Calculated properties

Calculations on monolayer WSe₂ with an adsorbed Nb_6 cluster (minimum-energy piled-up or vertical arrangement) with r²SCAN+rVV10 yield a closest Nb···Nb contact within the cluster of 2.59 Å, a shortest adsorbate–Se(surface) distance of 2.56 Å, a sum of the Bader charges of the cluster atoms of 1.70 e, a sum of the Hirshfeld spin moments of the cluster atoms of 1.5 Bohr magnetons and an energy to detach the cluster from the support with its shape held frozen (positive if bound) of 5.49 eV.